| compound | space group | system | functional | remark | result |
|---|---|---|---|---|---|
| ZnS | P63mc | slip by 1/3[1-100] on (0001), in the glide set | PBEsol on r2SCAN geometries | not checked against measurements | unstable stacking fault energy γ$_{usf}$ with relaxation only normal to the slip plane 800 mJ/m²; generalized stacking fault energy (GSFE) at the end of the slip path, relaxed only normal to the fault plane -14.3 mJ/m² |
| GaN | P6$_3$mc | γ-line for a rigid shift of 1/3[$\bar{1}$$\bar{1}$23] on the (11$\bar{2}$2) plane, glide plane in the 1.02 Å interlayer gap | HSE06 on r2SCAN geometries | not checked against measurements | unstable stacking fault energy γ$_{usf}$ with relaxation only normal to the slip plane 3375 mJ/m² |
| CuBe | Pm-3m | slip by [001] on (110) | LDA on r2SCAN geometries | not checked against measurements | unstable stacking fault energy γ$_{usf}$ with relaxation only normal to the slip plane 1279 mJ/m² |
| C | Fd-3m | slip by 1/2[1-10] on (111), in the shuffle set, under 3% compressive strain along the plane's normal, counting the work against that constant stress | HSE06 on r2SCAN geometries | not checked against measurements | unstable stacking fault energy γ$_{usf}$ with relaxation only normal to the slip plane 11964 mJ/m² |
| BAs | F$\bar{4}$3m | γ-line for a rigid shift of 1/2[1$\bar{1}$0] on the (111) plane, shuffle-type slip, 10×10²⁰ h⁺/cm³ of free carriers | LDA on r2SCAN geometries | not checked against measurements | unstable stacking fault energy γ$_{usf}$ with relaxation only normal to the slip plane 2983 mJ/m² |
| ZnTe | F$\bar{4}$3m | γ-line for a rigid shift of 1/2[1$\bar{1}$0] on the (111) plane, shuffle set, n = 10×10²⁰ cm⁻³ | HSE06 on r2SCAN geometries | not checked against measurements | unstable stacking energy, atoms relaxed laterally as well as along the fault normal 374 mJ/m² |
| W | Im$\bar{3}$m | γ-line for a rigid shift of 1/2[1$\bar{1}$1] on the (110) plane, ε$_∥$ = −2% (biaxial, in-plane, tension positive) | RPBE on r2SCAN geometries | not checked against measurements | unstable stacking fault energy γ$_{usf}$ with relaxation only normal to the slip plane 1647 mJ/m² |
| NiSi$_2$ | Fm$\bar{3}$m | γ-line for a rigid shift of 1/2[1$\bar{1}$0] on the (111) plane, slip between atomic layers 1.52 Å apart, 2% in-plane biaxial compression | RPBE on r2SCAN geometries | not checked against measurements | unstable stacking fault energy γ$_{usf}$ with relaxation only normal to the slip plane 885 mJ/m² |
| Ga$_2$O$_3$ | C2/m | glide by [010] on the ($\bar{2}$01) slip plane, 1.07 Å separation of the atomic planes across the slip cut, lattice constants a > c > b | PBEsol on r2SCAN geometries | not checked against measurements | unstable stacking energy, atoms relaxed laterally as well as along the fault normal 669 mJ/m² |
| CoSi$_2$ | Fm$\bar{3}$m | glide by [100] on the (001) slip plane, glide plane in the 1.33 Å interlayer gap | LDA on r2SCAN geometries | not checked against measurements | unstable stacking energy, atoms relaxed laterally as well as along the fault normal 1987 mJ/m² |
| Ru | P6$_3$/mmc | γ-line for a rigid shift of 1/3[2$\bar{1}$$\bar{1}$0] on the (0001) plane | RPBE on r2SCAN geometries | not checked against measurements | unstable stacking energy, atoms relaxed laterally as well as along the fault normal 904 mJ/m² |
| CdTe | F$\bar{4}$3m | γ-line for a rigid shift of 1/2[110] on the (001) plane, glide plane in the 1.64 Å interlayer gap | DFT-r2SCAN | not checked against measurements | unstable stacking energy, atoms relaxed laterally as well as along the fault normal 927 mJ/m²; u$_{max}$/u$_{slip}$ on the γ-line, relaxed both normal to the plane and sideways 0.5 |
| Cu$_3$Au | Pm$\bar{3}$m | γ-line for a rigid shift of 1/6[11$\bar{2}$] on the (111) plane, glide-plane interlayer distance 2.22 Å, stretched 3% perpendicular to the slip plane, enthalpy at that constant normal stress | DFT-r2SCAN | not checked against measurements | unstable stacking fault energy γ$_{usf}$ with relaxation only normal to the slip plane 152 mJ/m²; u$_{max}$/u$_{slip}$ on the γ-line, with relaxation only perpendicular to the slip plane 0.63; peak restoring shear stress from the GSFE curve, normal-only relaxation 2.45 GPa; generalized stacking fault energy (GSFE) at the end of the slip path, relaxed only normal to the fault plane 141 mJ/m² |
| Re | P6$_3$/mmc | γ-line for a rigid shift of 1/3[$\bar{1}$2$\bar{1}$0] on the (10$\bar{1}$0) plane | LDA on r2SCAN geometries | not checked against measurements | unstable stacking fault energy γ$_{usf}$ with relaxation only normal to the slip plane 1041 mJ/m² |
| GaAs | F$\bar{4}$3m | γ-line for a rigid shift of 1/2[1$\bar{1}$0] on the (111) plane, on the shuffle plane | DFT-r2SCAN | not checked against measurements | unstable stacking fault energy γ$_{usf}$ with relaxation only normal to the slip plane 1350 mJ/m²; u$_{max}$/u$_{slip}$ on the γ-line, with relaxation only perpendicular to the slip plane 0.5; peak restoring shear stress from the GSFE curve, normal-only relaxation 11.29 GPa |
| AlSb | F$\bar{4}$3m | γ-line for a rigid shift of 1/6[11$\bar{2}$] on the (111) plane, glide set, p-type, free carriers 2×10²⁰ /cm³ | DFT-r2SCAN | not checked against measurements | unstable stacking fault energy γ$_{usf}$ with relaxation only normal to the slip plane 1046 mJ/m²; u$_{max}$/u$_{slip}$ on the γ-line, with relaxation only perpendicular to the slip plane 0.5; peak restoring shear stress from the GSFE curve, normal-only relaxation 13.33 GPa; generalized stacking fault energy (GSFE) at the end of the slip path, relaxed only normal to the fault plane 26.8 mJ/m² |